DFT results

B₄Mg₃Mn₃O₁₂ (R3); PBE+U; unit cell dimension a: 8.361 Å; lattice constant c: 12.55 Å
Ag₂S (Cmcm); PBEsol; unit cell dimension a: 4.646 Å; lattice parameter b: 6.950 Å; lattice constant c: 7.205 Å; mass per unit volume: 7.075 g/cm^3; ⟨dNN⟩: 2.417 Å; shortest Ag–X distance (X any atom): 2.390 Å; vs measured: Ag2S (P21/c): density = 7.32 g/cm³ (293 K)